Relaxed structures from a DFT study of Ge on Al's site at the threading screw (c-type) dislocation in AlN (P63mc)

They can include metastable forms and reference structures, such as a clean host or a free molecule. Learned potentials proposed many of the starting structures, and made any amorphous part.

The defect in the dipole's cell (Al335GeN336, charge -1), relaxed in r2SCAN:
672
Lattice="17.0646 -18.8737 2.4891 20.2065 18.8737 -2.4891 0 0 9.9566" pbc="T T T"
N 26.646 11.678 -1.412
N 17.381 11.674 -1.328
N 15.855 14.327 -1.312
N 20.463 11.691 -1.201
N 23.556 11.69 -1.231
N 18.92 14.404 -1.093
Al 14.23 9.898 -1.023
N 22.014 14.401 -1.042
Al 26.673 9.873 -0.87
Al 15.801 7.229 -0.824
Al 17.353 9.887 -0.764
Al 15.799 12.544 -0.823
N 20.466 17.107 -0.786
Al 25.121 7.18 -0.747
Al 20.455 9.887 -0.651
Al 23.564 9.882 -0.688
Al 25.121 12.574 -0.67
Al 17.347 4.508 -0.557
Al 18.902 7.192 -0.647
Al 22.011 7.186 -0.622
Al 18.901 12.586 -0.618
Al 22.011 12.582 -0.569
Al 20.455 4.496 -0.469
Al 23.577 4.484 -0.528
Al 17.345 15.275 -0.509
Al 20.457 15.277 -0.382
Al 18.901 1.811 -0.234
Al 22.019 1.802 -0.232
N 34.412 1.824 -0.235
N 4.919 4.508 -0.104
N 31.292 1.903 0.043
Al 1.811 0.885 0.098
Al 4.904 0.883 0.096
N 7.983 4.618 0.098
Al 14.111 -0.919 0.2
Al 26.573 -0.941 0.241
Al 35.978 0.884 0.15
N 9.336 2.079 0.177
N 32.859 4.54 0.228
Al 7.944 0.929 0.255
Al 32.811 0.927 0.292
N 9.599 7.212 0.401
Al 15.764 -3.577 0.495
Al 25.073 -3.598 0.506
Al 6.458 3.599 0.484
N 11.156 9.897 0.54
N 11.066 -4.503 0.605
N 29.807 -4.499 0.648
N 11.159 4.511 0.589
Al 29.708 -1.48 0.732
Al 11.065 1.503 0.676
N 29.727 4.498 0.69
Al 12.663 -3.527 0.827
Al 7.981 6.354 0.808
N 12.71 7.212 0.759
Al 26.599 -6.337 0.882
Al 28.08 -3.763 0.89
Al 31.34 3.54 0.922
Al 9.45 3.777 0.885
N 28.191 7.185 0.883
N 14.259 9.907 0.879
N 12.871 1.968 1.039
N 26.635 9.873 1.03
N 7.98 -4.489 1.062
N 31.538 -1.951 1.136
N 26.629 4.472 1.118
N 14.28 4.56 1.097
N 15.817 7.217 1.077
N 17.363 9.904 1.136
N 15.809 12.606 1.073
Al 11.131 -6.287 1.184
N 9.564 -1.737 1.229
N 28.224 1.709 1.24
Al 11.119 6.313 1.167
N 25.088 7.18 1.15
N 20.453 9.895 1.249
N 23.545 9.892 1.213
N 25.094 12.593 1.233
Al 9.574 -8.995 1.324
Al 29.742 -6.28 1.265
N 17.343 4.478 1.343
Al 29.784 6.271 1.287
N 18.901 7.186 1.253
N 21.996 7.183 1.28
Al 12.673 9.009 1.316
N 18.909 12.609 1.281
N 22.002 12.6 1.331
N 4.906 -4.479 1.353
N 20.441 4.474 1.432
N 23.542 4.472 1.375
N 17.355 15.314 1.384
Al 9.565 -3.62 1.517
N 6.434 -1.777 1.534
N 25.063 1.769 1.548
Al 28.223 8.971 1.471
Al 14.219 11.703 1.472
N 20.454 15.304 1.517
Al 8.018 -6.305 1.557
Al 31.34 -3.664 1.635
N 34.433 -1.748 1.643
N 15.764 1.753 1.58
Al 28.221 3.579 1.559
Al 12.703 3.689 1.559
Al 26.668 6.279 1.636
Al 14.236 6.352 1.575
Al 15.786 9.015 1.622
N 3.359 -1.771 1.676
N 18.873 1.771 1.666
N 21.978 1.77 1.669
Al 25.108 8.974 1.72
Al 26.654 11.645 1.67
Al 15.761 14.399 1.742
Al 17.334 6.302 1.813
Al 18.893 8.993 1.801
Al 22.002 8.986 1.836
Al 17.337 11.697 1.751
Al 23.556 11.679 1.847
Al 6.471 -3.612 1.922
Al 15.77 3.612 1.914
Al 20.445 6.293 1.911
Al 23.556 6.287 1.858
Al 20.446 11.688 1.875
N 17.292 -0.927 1.989
N 20.409 -0.923 1.974
N 23.506 -0.933 1.998
N 1.807 0.925 1.999
N 4.907 0.93 2.002
N 35.963 0.933 2.046
Al 25.112 3.597 1.951
Al 18.882 14.389 1.983
Al 22.002 14.378 2.034
Al 3.361 -3.602 2.083
N 14.087 -0.973 2.12
N 26.545 -0.955 2.106
N 7.95 0.941 2.12
Al 18.882 3.603 2.072
Al 21.996 3.598 2.082
Al 7.884 -0.886 2.23
Al 10.669 -0.713 2.208
Al 26.527 0.871 2.233
Al 14.133 0.95 2.188
N 32.773 0.965 2.212
N 18.876 -14.373 2.338
N 18.863 -3.61 2.256
N 21.975 -3.616 2.268
Al 4.897 -0.912 2.344
Al 32.793 -0.95 2.26
Al 29.302 0.702 2.274
Al 17.312 0.913 2.334
Al 23.525 0.905 2.342
Al 20.44 17.071 2.286
N 15.76 -14.365 2.435
N 20.423 -6.296 2.436
N 15.746 -3.616 2.39
N 25.086 -3.633 2.41
Al 1.806 -0.909 2.386
Al 35.966 -0.907 2.389
Al 20.426 0.91 2.362
N 10.976 1.003 2.438
N 6.477 3.623 2.39
N 17.321 -11.683 2.52
N 20.428 -11.678 2.488
N 18.873 -8.988 2.522
N 17.315 -6.297 2.493
N 23.537 -6.308 2.529
N 29.578 -1.018 2.492
N 23.523 -11.646 2.605
N 15.769 -8.996 2.637
N 21.978 -8.98 2.552
N 14.211 -11.664 2.701
N 25.096 -8.998 2.731
N 14.206 -6.337 2.694
N 12.634 -3.679 2.733
N 28.175 -3.737 2.738
Al 15.735 -1.765 2.728
Al 18.86 -1.78 2.661
Al 21.963 -1.784 2.672
Al 3.357 1.782 2.682
N 9.555 3.701 2.744
N 8.026 6.33 2.708
N 26.638 -6.335 2.78
Al 25.04 -1.792 2.782
Al 6.438 1.787 2.779
Al 34.394 1.766 2.801
N 31.292 3.672 2.831
Al 17.324 -15.293 2.885
Al 20.426 -15.294 2.861
N 12.643 -8.989 2.892
Al 20.422 -4.478 2.909
Al 18.879 -12.596 3.038
N 11.081 -11.675 3.004
Al 17.323 -4.477 2.967
Al 23.524 -4.486 2.99
Al 28.073 -1.884 3.037
Al 9.494 1.856 3.049
Al 4.91 4.487 2.971
Al 14.222 -15.289 3.055
Al 15.778 -12.593 3.143
Al 21.972 -12.585 3.083
Al 17.334 -9.896 3.149
Al 20.426 -9.886 3.109
Al 18.878 -7.183 3.071
Al 21.971 -7.177 3.095
N 11.083 -6.303 3.085
N 11.16 6.285 3.067
Al 23.513 -9.869 3.223
N 9.534 -8.991 3.223
Al 15.789 -7.202 3.197
N 29.78 -6.269 3.167
Al 14.239 -4.537 3.179
Al 7.978 4.528 3.229
N 29.736 6.291 3.19
N 12.711 8.982 3.216
Al 14.233 -9.886 3.333
Al 25.065 -7.198 3.274
Al 26.602 -4.521 3.269
Al 12.722 -1.957 3.32
Al 32.893 4.528 3.269
Al 12.68 -12.575 3.391
N 9.423 -3.725 3.386
Al 31.359 1.939 3.409
N 28.071 3.696 3.442
N 28.192 8.983 3.371
N 14.264 11.69 3.37
Al 26.634 -9.868 3.472
Al 12.678 -7.203 3.483
N 7.957 -6.332 3.458
N 31.303 -3.52 3.538
N 12.67 3.531 3.457
N 14.25 6.281 3.47
N 26.611 6.319 3.538
Al 9.567 7.202 3.472
N 15.808 8.987 3.52
Al 11.123 -9.899 3.63
Al 28.185 -7.175 3.577
N 25.083 8.989 3.621
Al 11.126 9.904 3.62
N 17.366 11.691 3.647
N 26.637 11.666 3.572
N 15.833 14.403 3.626
Al 11.099 -4.516 3.671
Al 11.075 4.506 3.687
N 17.347 6.275 3.712
N 18.905 8.982 3.7
N 21.997 8.985 3.737
N 23.551 11.696 3.748
Al 9.566 -7.214 3.843
Al 29.689 -4.47 3.755
N 6.43 -3.578 3.832
N 10.96 -1.369 3.804
N 15.784 3.568 3.805
Al 29.742 4.489 3.754
N 20.443 6.276 3.811
N 23.533 6.277 3.76
Al 12.664 7.203 3.849
N 20.457 11.694 3.777
N 29.605 1.345 3.882
N 25.065 3.573 3.861
N 18.911 14.406 3.886
N 22.013 14.404 3.936
N 3.343 -3.573 3.983
N 18.881 3.577 3.97
N 21.976 3.574 3.982
Al 28.218 7.19 3.953
Al 14.226 9.902 3.956
N 7.904 -0.868 4.077
N 14.122 0.87 4.103
N 26.527 0.858 4.085
Al 26.664 9.869 4.112
Al 15.787 12.593 4.133
Al 7.967 -4.598 4.178
Al 9.286 -2.057 4.209
N 4.883 -0.877 4.243
N 32.779 -0.871 4.172
N 17.302 0.88 4.227
N 23.499 0.873 4.242
Al 14.198 4.496 4.151
Al 26.615 4.569 4.23
Al 15.776 7.202 4.153
Al 25.095 7.207 4.233
Al 17.339 9.893 4.21
N 20.474 17.108 4.187
N 1.797 -0.878 4.284
N 35.954 -0.872 4.282
N 20.414 0.881 4.261
Al 12.459 1.773 4.261
Al 27.929 2.018 4.27
Al 18.886 7.193 4.328
Al 20.447 9.889 4.326
Al 23.555 9.892 4.291
Al 25.119 12.578 4.309
Al 4.902 -4.506 4.431
Al 31.126 -1.758 4.351
Al 17.313 4.5 4.418
Al 21.996 7.192 4.357
Al 18.896 12.588 4.359
Al 22.007 12.585 4.41
Al 20.432 4.498 4.508
Al 23.54 4.497 4.454
Al 17.345 15.286 4.47
N 15.797 -1.822 4.623
N 18.878 -1.811 4.559
N 21.977 -1.815 4.57
N 3.385 1.81 4.582
Al 15.705 1.808 4.599
Al 20.458 15.279 4.593
Al 6.433 -1.81 4.672
N 25.081 -1.826 4.675
Al 34.351 -1.794 4.674
N 6.521 1.81 4.681
Al 18.857 1.81 4.736
Al 25.058 1.797 4.682
N 34.45 1.83 4.697
N 17.32 -15.259 4.784
N 20.431 -15.262 4.762
N 20.431 -4.501 4.809
N 28.17 -1.951 4.844
Al 3.347 -1.809 4.761
Al 21.97 1.806 4.753
N 18.88 -12.577 4.938
N 17.324 -4.506 4.866
N 23.548 -4.51 4.891
N 9.701 1.859 4.906
N 4.942 4.499 4.874
N 14.202 -15.255 4.952
N 15.765 -12.574 5.043
N 21.988 -12.57 4.984
N 17.329 -9.895 5.049
N 20.434 -9.884 5.01
N 18.879 -7.195 4.972
N 21.989 -7.19 4.996
N 23.541 -9.876 5.122
N 15.786 -7.226 5.096
N 14.262 -4.614 5.075
Al 17.34 -0.879 5.061
Al 20.43 -0.883 5.053
Al 23.53 -0.887 5.086
Al 1.823 0.885 5.076
Al 4.938 0.881 5.085
Al 35.996 0.887 5.116
N 8.06 4.518 5.12
Al 17.316 -17.09 5.19
N 14.211 -9.877 5.231
N 25.102 -7.209 5.171
N 26.667 -4.539 5.163
N 12.909 -2.074 5.153
Al 26.699 -0.959 5.189
Al 14.301 -0.924 5.227
Al 8.131 0.924 5.184
N 32.907 4.606 5.165
N 12.655 -12.539 5.284
Al 18.884 -3.577 5.336
Al 21.985 -3.581 5.346
Al 32.949 0.932 5.317
N 31.527 2.045 5.25
Al 18.877 -14.395 5.416
N 26.67 -9.883 5.371
N 12.648 -7.207 5.385
N 9.612 7.2 5.37
Al 15.774 -14.396 5.513
N 11.091 -9.891 5.531
N 28.238 -7.194 5.476
Al 20.432 -6.277 5.515
Al 15.788 -3.594 5.456
Al 25.091 -3.584 5.496
Al 6.481 3.582 5.479
N 11.158 9.891 5.52
Al 17.334 -11.697 5.598
Al 20.427 -11.687 5.566
Al 18.883 -8.985 5.599
Al 21.976 -8.975 5.633
Al 17.338 -6.285 5.567
Al 23.534 -6.28 5.611
N 11.087 -4.505 5.57
N 11.179 4.507 5.58
Al 23.514 -11.668 5.693
Al 15.796 -9.003 5.717
N 9.538 -7.204 5.743
N 29.808 -4.476 5.655
Al 11.182 -1.497 5.654
N 29.724 4.496 5.656
N 12.706 7.198 5.745
Al 14.236 -11.677 5.775
Al 25.08 -8.985 5.811
Al 14.266 -6.349 5.788
Al 29.798 1.427 5.787
Al 9.582 3.533 5.805
Al 8.021 6.299 5.779
Al 26.634 -6.293 5.853
Al 12.796 -3.772 5.862
Al 28.18 -3.516 5.85
N 28.187 7.202 5.855
N 14.262 9.892 5.855
Al 12.678 -8.999 5.97
N 9.375 -1.963 6.021
Al 31.433 3.747 5.952
N 14.267 4.492 6.033
N 15.81 7.195 6.049
N 26.646 9.896 6.012
N 15.846 12.557 6.034
Al 11.123 -11.689 6.089
Al 11.129 -6.306 6.149
N 7.967 -4.554 6.082
N 27.99 1.928 6.087
N 26.609 4.54 6.136
N 25.081 7.205 6.134
N 17.37 9.882 6.109
N 12.681 1.743 6.2
Al 11.116 6.293 6.157
N 18.903 7.181 6.23
N 20.457 9.892 6.228
N 23.547 9.901 6.192
N 25.107 12.604 6.208
Al 9.574 -9 6.3
Al 29.737 -6.256 6.251
N 4.904 -4.473 6.331
N 31.383 -1.68 6.319
N 17.342 4.481 6.321
Al 29.778 6.288 6.256
N 21.996 7.184 6.259
Al 12.675 8.998 6.294
N 18.921 12.598 6.261
N 22.011 12.602 6.31
N 20.443 4.474 6.41
N 23.538 4.473 6.355
Al 28.229 8.986 6.45
Al 14.236 11.686 6.439
N 17.393 15.304 6.379
Al 9.544 -3.682 6.542
N 15.811 1.78 6.503
Al 12.681 3.625 6.489
Al 14.23 6.308 6.529
N 20.479 15.303 6.493
Al 8.011 -6.346 6.559
Al 31.319 -3.575 6.577
N 34.451 -1.753 6.577
N 6.483 -1.748 6.567
N 25.083 1.75 6.578
N 18.887 1.774 6.638
Al 28.186 3.653 6.609
Al 26.66 6.325 6.637
Al 15.786 8.997 6.594
Al 26.678 11.68 6.649
N 3.373 -1.767 6.661
N 21.986 1.768 6.654
Al 25.112 8.995 6.703
Al 17.359 11.665 6.727
Al 15.842 14.304 6.74
Al 17.335 6.301 6.79
Al 23.558 6.29 6.837
Al 18.9 8.984 6.779
Al 22.007 8.987 6.814
Al 23.568 11.687 6.825
Al 6.477 -3.607 6.902
Al 15.777 3.616 6.892
Al 25.112 3.595 6.932
Al 20.448 6.291 6.889
Al 20.459 11.683 6.854
N 17.334 -0.927 6.967
N 20.427 -0.924 6.953
N 23.522 -0.936 6.981
N 1.832 0.926 6.976
N 4.951 0.931 6.98
N 36.004 0.939 7.019
Al 18.888 3.604 7.047
Al 18.917 14.376 6.963
Al 22.023 14.378 7.013
N 17.336 -17.059 7.088
Al 3.365 -3.599 7.064
N 26.647 -0.98 7.092
N 14.295 -0.936 7.092
Ge 29.878 -0.735 7.13
N 8.156 0.977 7.104
Al 22 3.597 7.064
N 18.877 -3.611 7.237
N 21.985 -3.619 7.246
Al 8.115 -0.946 7.174
Al 11.573 0.723 7.181
Al 14.36 0.891 7.201
Al 26.697 0.905 7.189
N 32.96 0.968 7.179
N 18.887 -14.374 7.316
Al 4.935 -0.909 7.325
Al 32.959 -0.865 7.278
Al 17.349 0.915 7.309
Al 20.441 0.91 7.341
Al 23.549 0.901 7.328
Al 20.489 17.068 7.269
N 15.774 -14.363 7.412
N 20.431 -6.3 7.416
N 15.769 -3.618 7.362
N 25.099 -3.633 7.393
N 11.271 -0.993 7.413
Al 1.821 -0.908 7.363
Al 35.99 -0.902 7.36
N 6.498 3.619 7.374
N 17.329 -11.682 7.498
N 20.439 -11.683 7.467
N 18.88 -8.991 7.5
N 21.988 -8.989 7.532
N 17.324 -6.3 7.469
N 23.544 -6.308 7.51
N 23.548 -11.677 7.589
N 15.776 -8.99 7.617
Al 18.883 -1.781 7.644
Al 21.978 -1.786 7.649
N 29.908 1.127 7.643
N 14.226 -11.644 7.674
N 25.104 -9.002 7.708
N 14.222 -6.324 7.688
N 26.658 -6.337 7.743
N 12.692 -3.694 7.721
Al 15.806 -1.783 7.75
Al 25.084 -1.78 7.724
Al 3.383 1.783 7.656
Al 6.509 1.769 7.714
N 9.611 3.684 7.711
N 8.039 6.34 7.671
Al 20.44 -15.295 7.839
N 28.232 -3.676 7.763
Al 34.473 1.793 7.822
N 31.362 3.727 7.809
Al 17.335 -15.293 7.863
N 12.647 -8.982 7.87
Al 17.336 -4.483 7.942
Al 20.431 -4.481 7.887
Al 14.236 -15.278 8.022
Al 18.886 -12.596 8.017
N 11.089 -11.667 7.991
Al 18.884 -7.186 8.05
Al 23.533 -4.484 7.97
Al 12.751 -1.849 8.023
Al 4.922 4.479 7.953
Al 15.786 -12.587 8.118
Al 21.984 -12.594 8.064
Al 17.339 -9.895 8.129
Al 20.432 -9.89 8.088
Al 21.979 -7.182 8.074
N 11.088 -6.278 8.051
N 11.164 6.306 8.058
Al 23.526 -9.886 8.199
N 9.539 -8.973 8.202
Al 15.799 -7.198 8.184
Al 25.078 -7.198 8.243
N 29.787 -6.289 8.152
Al 14.268 -4.521 8.206
Al 26.627 -4.522 8.202
Al 31.452 1.882 8.154
Al 8.006 4.541 8.158
N 29.745 6.284 8.156
N 12.713 8.991 8.193
Al 14.241 -9.873 8.312
Al 28.187 -1.909 8.263
Al 9.522 1.962 8.3
Al 32.932 4.538 8.293
N 28.197 8.976 8.35
N 14.27 11.679 8.341
Al 12.709 -12.536 8.375
Al 26.637 -9.88 8.448
N 31.458 -3.685 8.442
N 9.577 -3.523 8.44
N 12.823 3.729 8.359
N 14.29 6.335 8.43
Al 12.682 -7.193 8.456
N 7.998 -6.274 8.454
N 28.23 3.535 8.5
N 26.65 6.27 8.532
Al 9.568 7.205 8.455
N 15.821 9 8.495
Al 11.125 -9.886 8.611
Al 28.191 -7.18 8.558
Al 11.146 4.52 8.646
N 25.097 8.977 8.601
Al 11.124 9.897 8.597
Al 11.172 -4.499 8.668
Al 29.782 -4.486 8.711
N 17.362 6.282 8.693
N 23.55 6.267 8.737
N 18.915 8.977 8.68
N 22.005 8.98 8.715
Al 9.584 -7.194 8.834
N 6.463 -3.563 8.792
N 11.284 1.376 8.78
N 15.817 3.581 8.802
N 25.106 3.558 8.823
Al 29.827 4.49 8.751
N 20.456 6.273 8.79
Al 12.68 7.216 8.815
N 30.013 -1.255 8.907
N 18.906 3.576 8.947
Al 28.235 7.179 8.941
N 3.366 -3.573 8.963
N 14.34 0.873 9.048
N 22.003 3.571 8.963
Al 8.05 -4.49 9.136
N 8.125 -0.865 9.088
N 33.027 -0.84 9.133
N 26.764 0.854 9.1
Al 14.28 4.601 9.149
Al 9.79 -1.766 9.247
N 4.945 -0.875 9.218
N 17.362 0.881 9.208
N 20.451 0.881 9.24
N 23.57 0.872 9.222
Al 28.489 1.715 9.195
Al 12.959 2.062 9.184
Al 26.701 4.47 9.19
Al 31.626 -1.997 9.273
N 1.835 -0.878 9.261
N 36.028 -0.869 9.259
Al 4.935 -4.495 9.406
N 18.855 -1.808 9.544
N 21.965 -1.816 9.547
Al 6.543 -1.803 9.586
N 25.051 -1.838 9.621
N 3.362 1.813 9.555
N 6.446 1.826 9.61
Al 15.814 1.814 9.64
Al 25.186 1.787 9.601
N 20.445 -15.261 9.738
Al 3.391 -1.807 9.731
N 15.72 -1.806 9.651
Al 34.476 -1.798 9.704
N 17.335 -15.256 9.763
N 17.3 -4.497 9.844
N 20.418 -4.499 9.788
N 14.229 -15.241 9.925
N 18.883 -12.574 9.917
N 23.53 -4.514 9.87
N 12.539 -1.854 9.881
N 15.773 -12.563 10.019
N 21.992 -12.576 9.964
N 17.323 -9.883 10.028
N 20.431 -9.884 9.989
N 18.869 -7.19 9.951
N 21.979 -7.192 9.973
Al 20.419 -0.884 10.031
N 23.535 -9.882 10.096
N 15.762 -7.194 10.081
N 25.083 -7.23 10.142
N 26.599 -4.618 10.094
N 14.184 -4.513 10.097
N 27.984 -2.069 10.121
Al 17.305 -0.877 10.051
Al 23.517 -0.889 10.053
Al 17.344 -17.088 10.17
N 14.211 -9.866 10.211
N 12.675 -12.532 10.272
N 26.667 -9.883 10.35
Al 18.869 -3.576 10.314
Al 21.973 -3.581 10.325
Al 18.888 -14.392 10.394
N 12.635 -7.195 10.354
Al 15.791 -14.383 10.49
Al 20.43 -11.687 10.544
N 11.092 -9.885 10.508
N 28.225 -7.199 10.462
Al 20.424 -6.275 10.493
Al 17.337 -11.688 10.577
Al 18.88 -8.981 10.578
Al 21.973 -8.976 10.609
Al 17.327 -6.276 10.55
Al 23.524 -6.286 10.585
Al 23.519 -11.671 10.663
Al 15.788 -8.982 10.697
N 9.541 -7.196 10.73
Al 14.248 -11.665 10.761
Al 25.07 -8.997 10.788
Al 14.226 -6.293 10.76
Al 12.677 -8.986 10.948
Al 11.129 -11.685 11.061
N 17.322 -17.058 12.071
